compound  space group  system  method  result
Bi2Ti4O11  C2/c, monoclinic  Cl-for-O substitution (Cl_{O}), site 8f at 0.18 0.26 0.72, in the growth that favours it most  r2SCAN with HSE06 band edges  formation energy with Fermi level at valence band top (charge +1) -0.76 eV; formation energy with Fermi level at valence band top (charge 0) 2.83 eV
GeIrSe  P2_1, monoclinic  S-for-Se substitution (S_{Se}), site 2a at 0.34 0.26 0.94, in the growth that favours it most  r2SCAN with HSE06 band edges  formation energy with Fermi level at valence band top (charge 0) -0.03 eV
β-ZnP2  P21/c  C on P's site, site 4e at 0.08 0.74 0.89, in the growth that favours it most  r2SCAN with HSE06 band edges  formation energy with Fermi level at valence band top (charge 0) 2.01 eV; formation energy with Fermi level at valence band top (charge -1) 2.26 eV
Cu2InAlS4  I-4, tetragonal  vacant Cu site (Va_{Cu}), site 2c at 0 0.5 0.25, in the growth that favours it most  r2SCAN with HSE06 band edges  formation energy with Fermi level at valence band top (charge 0) 0.84 eV; formation energy with Fermi level at valence band top (charge -1) 0.98 eV